Within PET-OMat-S (machine-learned potential), TaWMoP₃ (Amm2) is found to have a VRH shear modulus G of 129.5 GPa and a polycrystalline Young's modulus (Hill) of 321.9 GPa. Within PBEsol, C replacing N (site 3 of 3) in In₅AlN₆ (P4̄m2) (16.7% C) is found to have a cell parameter a of 3.437 Å, a c lattice constant of 15.08 Å, an average distance from the impurity site to the 4 nearest atoms of 2.131 Å and a relative change in volume per atom of 2.051 %. the beta-lithium sulfate(001) surface (P2₁/c) (7.9 Å film) was studied in HSE06@PBE, where its ionization potential (IP) equals 8.29 eV. Within r²SCAN, La₂YH₆F₃ (R3̄m) is found to have a calculated VBM–CBM gap of 2.62 eV. Within PET-MAD-S 1.6 (machine-learned potential), Tl₃Br₂I (P6̄m2) is found to have a K_0 of 17 GPa. A two-dimensional structure of PdPtBrCl₃ was studied in PBEsol, where its mean nearest-neighbor separation equals 2.309 Å, its out-of-plane distance between the outermost atoms equals 5.127 Å, its cell parameter a equals 6.357 Å, its b-axis lattice constant equals 8.325 Å, its mean Cl–neighbor distance (2 nearest neighbors) equals 2.297 Å and its mean Br–neighbor distance (2 nearest neighbors) equals 2.410 Å. A two-dimensional structure of ZrTaSe₄ was studied in PBE (remark: doubtful), where its density of states within about 0.4 eV of the Fermi energy equals 0.415 states/eV per atom. Within PBEsol, In₂AlNAs₂ (Imm2) is found to have a density of states within about 0.4 eV of the Fermi energy of 0.095 states/eV per atom. A neutral N interstitial in rock-salt ZrN (Fm-3m) (32-atom cell) was studied in rev-vdW-DF2, where its density of states within about 0.4 eV of the Fermi energy equals 0.304 states/eV per atom. Within r²SCAN, the (10-10) surface of wurtzite CdSe (P63mc) (15.2 Å film) (remark: doubtful: it includes the strain energy of another functional's geometry) is found to have a surface formation energy of 0.32 J m⁻². RuPd2NiSi8 (Cm) was studied in PBEsol, where its ΔE_f equals -0.38 eV/atom. Within PBE, the Al₂B₂N₃P(010) surface (Cm) (4.0 Å film) is found to have an E_vac − E_CBM of 4.41 eV. the Fe₂CoNi(110) surface (Pmmm) (6.2 Å film) was studied in PBEsol, where its work function φ equals 4.77 eV. the TaReSi₄(110) surface (C2/m) (9.0 Å film) was studied in PBE, where its density of states within about 0.2 eV of the Fermi energy equals 0.420 states/eV per atom. Within PBEsol, the NbWSi₄(100) surface (C2/m) (16.1 Å film) (remark: doubtful: it includes the strain energy of another functional's geometry) is found to have a surface formation energy of 2.32 J m⁻². Within PBEsol, PbSi₂C₂Sn (Cm) is found to have a volume per atom of 18.0 Å³/atom. Within PBE, Zr replacing Na in NaCuAs (P6₃/mmc) (1 in 8) (remark: doubtful) is found to have a substitution energy of -1.83 eV. the CoNiSi₂(010) surface (Pmc2₁) (11.5 Å film) was studied in LDA (remark: doubtful: it includes the strain energy of another functional's geometry), where its surface formation energy equals 3.65 J m⁻². Within r²SCAN, FePtPd₂Ni₄ (Pmm2) (under -0.5% of biaxial strain in the (010) plane ({100} on the underlying tetragonal axes)) is found to have a density of states within about 0.4 eV of the Fermi energy of 0.843 states/eV per atom, a spin polarisation of the electronic states near the Fermi level of -57.84 % and a largest on-site spin moment of 3.197 μ_B. A neutral F interstitial in CsRbNi2Cl6 (P-6m2) (30-atom cell) was studied in PBEsol, where its total magnetic moment per cell equals 11 μ_B and its largest on-site spin moment equals 1.411 μ_B. A two-dimensional structure of GeSb₂SeTe₃ (R3m) (1 layer) was studied in LDA+SOC (remark: doubtful: it includes the strain energy of another functional's geometry), where its ΔE_f equals -0.08 eV/atom. Within r2SCAN+rVV10, a two-dimensional structure of CdPb₃O₄ (P4mm) (2 layers) (remark: doubtful) is found to have an ionization potential (IP) of 3.97 eV. A neutral missing Te atom (site 3 of 4) in WMo₃Se₄Te₄ (Pm) (24-atom cell) was studied in rev-vdW-DF2, where its average outward movement of the atoms coordinating the defect site equals -0.090 Å and its largest displacement magnitude among host-lattice atoms equals 0.137 Å. Within r2SCANh, zinc metagermanate (Ibam) is found to have a calculated VBM–CBM gap of 3.80 eV. Within RPBE, C replacing N in TaMoN₂ (P3̄m1) (12.5% C) is found to have a density of states within about 0.4 eV of the Fermi energy of 0.356 states/eV per atom. Cd replacing In in Hf₄InAlC₂ (P6̄m2) (1 in 4) was studied in PBE, where its substitution energy equals 0.62 eV. Within PBE+D3, Si₃GeAs₄O₂ (P1) is found to have a hole effective mass m_h* harmonically averaged over directions of 0.492 m₀ and a ΔE_mix vs. Cmc21 Si₂As₂O and Cmc21 Ge₂As₂O of -3.333 meV per atom. In experiments on MnNi2Sb (Fm-3m), the saturation moment per atom is 0.88 μB (L21, spontaneous magnetisation at 4.2 or 5 K). Heusler MnNi₂Sb was studied in r²SCAN, where its magnetization M equals 1.05 μ_B/atom. Within PBE, the wurtzite zinc telluride(101̄0) surface (7.5 Å film) is found to have a mean nearest-neighbor separation of 2.602 Å, a slab thickness d between the centres of the outermost atoms of 5.519 Å and a shortest nearest-neighbor distance of 2.557 Å. Within PBE+D3(BJ), CdGeBr₆ (R3) is found to have a calculated min. direct gap of 1.415 eV. Within PET-OMAD-S (machine-learned potential), the MgAgN(010) surface (Pnma) (5.4 Å film) is found to have a surface formation energy of 1.21 J m⁻². Within PBE, the LaAlH₆(112̄0) surface (R3̄m) (6.4 Å film) is found to have an E_vac − E_CBM of 2.92 eV.